DFT results

Within optB88-vdW, a sheet of tetragonal FeTe (P4/nmm) (1 layer) is found to have a calculated band gap of 0.00 eV. BaSr2Ti3O9 (P-3m1) was studied in PBE, where its elastic Debye temperature θ_D equals 638.1 K. Cu substituting for Mg in MgPbO3 (R3c) (1 in 8) was studied in r²SCAN, where its calculated highest occupied to lowest unoccupied eigenvalue gap equals 0.000 eV. Within PBEsol, Mg3NiC4 (Immm) is found to have an a-axis length of 3.316 Å, a unit-cell edge length b of 4.323 Å, a cell parameter along the c axis of 11.73 Å, a mass density of 3.549 g/cm3, a mean nearest-neighbour distance of 1.809 Å and a smallest interatomic separation of 1.364 Å. the (110) MnCoNi2 surface (Pmmm) (film thickness 5.9 Å) was studied in LDA (remark: not the ground state), where its surface energy γ equals 2.69 J m-2. Within r2SCAN+rVV10, a freestanding sheet of In2TeSe (R3m) (number of layers: 2) is found to have an E_vac − E_CBM of 4.27 eV. A neutral Ge vacancy (site 1 of 3) in Ge3Si3N8 (Pm) (28-atom cell) was studied in PBE (remark: doubtful), where its total spin magnetic moment of the cell equals 4 Bohr magnetons. The neutral point defect V_In in YScInN3 (P3m1) (calculated in a cell of 24 atoms) was studied in PBEsol, where its calculated largest gap near E_F equals 1.356 eV and its calculated highest occupied to lowest unoccupied eigenvalue gap equals 0.000 eV.